Cu5PdY6 (Cmmm, no. 65) by r2SCAN → abs. cross section per particle volume (small sphere in water, 400–700 nm) 31 μm²/μm³, abs. cross section per particle volume (small sphere in water, 700–1350 nm) 6.3 μm²/μm³
AlGa2CuLa (I-4m2, no. 119) by r2SCAN → abs. cross section per particle volume (small sphere in water, 400–700 nm) 13 μm²/μm³, abs. cross section per particle volume (small sphere in water, 700–1350 nm) 5.0 μm²/μm³
Ga2Zn2Ir3 (R-3m, no. 166) by r2SCAN → abs. cross section per particle volume (small sphere in water, 400–700 nm) 23 μm²/μm³, abs. cross section per particle volume (small sphere in water, 700–1350 nm) 4.2 μm²/μm³
La6Sb2AsSe3 (C2/m) by r²SCAN+rVV10 → abs. cross section per particle volume (small sphere in water, 400–700 nm) 11 μm²/μm³, abs. cross section per particle volume (small sphere in water, 700–1350 nm) 17 μm²/μm³